Calculated properties

formula & system & method & remark & mean bond length of Na [Å] & shortest bond of Na [Å] & effective coordination number of Na & largest displacement of Na from its ideal site [Å] & mean bond length of K [Å] & shortest bond of K [Å] \\
\hline
perovskite KTaO$_{3}$ with 2 K replaced by Na in a supercell of 8 formula units & single quasirandom supercell with P4/mmm symmetry at zero stress & r²SCAN+rVV10 & not checked against measurements; its symmetry isn't settled & 2.786 & 2.779 & 12.0 & 0.00 & 2.815 & 2.801 \\